Computed values

Compound  Symmetry  Theory  Remark  Incompressibility [GPa]
rhombohedral PtRu₃Lu₂  R3̄m, no. 166  GGA-PBEsol  -  197
tetragonal Zn₄Zr₄CdMg₃  I4mm, no. 107  SevenNet-l3i5 (machine-learned potential)  doubtful: it relaxed to a cell whose proportions differ from the given one's by over 8%  63
monoclinic Zn₂PbRbCsS₄  Cm, no. 8  PET-OMAD-S (machine-learned potential)  -  29
Nb2Ni2SiGe  Imma  GGA-PBEsol  -  212
trigonal BiPbAu  P3m1, no. 156  PET-OMat-S (machine-learned potential)  -  28
Ba2PCl  R-3m  PET-OMAD-S (machine-learned potential)  -  29
K3Rh3TeSe5  Cm  PET-OMat-S (machine-learned potential)  -  47
monoclinic CaAs₂  P2₁/m, no. 11  PET-OMat-S (machine-learned potential)  -  45
monoclinic Sc₄N₂O₃  C2/m, no. 12  MACE-MPA-0 (machine-learned potential)  -  146
TiAl2Si  Cmcm  GGA-PBEsol  -  118
In3GaTe4I4  P1  r2SCAN+D3(BJ)  -  14
Ag2In3Sn  Fmm2  GGA-PBEsol  -  67
orthorhombic Pd₆Ti₂ZrMg₃  Immm, no. 71  PET-MAD-S 1.6 (machine-learned potential)  -  114
orthorhombic Au₃AgLa  Imm2, no. 44  PET-OMat-S (machine-learned potential)  -  86
trigonal Zn₆SSe₂Te₃  P3m1, no. 156  Stillinger-Weber (force field)  -  83
monoclinic Cu₇FeCo₂  Pm, no. 6  EAM (force field)  -  137
cubic MnMo₂Ti  F4̄3m, no. 216  GGA-PBEsol  -  238
Sc4BiSb3Se4  I4mm  GGA-PBEsol  -  59
rhombohedral Zn₃MgS₂Te₂  R3m, no. 160  PET-OMAD-S (machine-learned potential)  -  55
hexagonal SnAgTi₆  P6̄m2, no. 187  GGA-PBEsol  -  126
trigonal YLiS₂  P3̄m1, no. 164  GGA-PBEsol  -  48
MgTl2Se4  R-3m  PET-OMAD-S+D3(BJ) (machine-learned potential)  -  40
monoclinic CdZn₃SeS₂Te  Cm, no. 8  Stillinger-Weber (force field)  -  75
tetragonal CuNi₂Nb  I4/mmm, no. 139  MACE-MPA-0 (machine-learned potential)  -  209
TaRh5  Cmmm  HSE  -  284
rhombohedral Sn₂ZrTe₆  R3̄, no. 148  HSE06+D3(BJ)  -  42
orthorhombic Al₃P₂As  Imm2, no. 44  PET-OMAD-S (machine-learned potential)  -  78
trigonal Sr₂TeCl₂  P3̄m1, no. 164  PET-OMat-S (machine-learned potential)  -  32
orthorhombic Zn₂Ag₂Cd₄SrBa  Amm2, no. 38  GGA-PBEsol  -  50
monoclinic Zn₃SrBa₂O₆  C2, no. 5  HISS  -  100
tetragonal Mg₂SrP₂  I4/mmm, no. 139  GGA-PBEsol  -  49
Ag2ZnO2  Ibam  SevenNet-0 (machine-learned potential)  -  28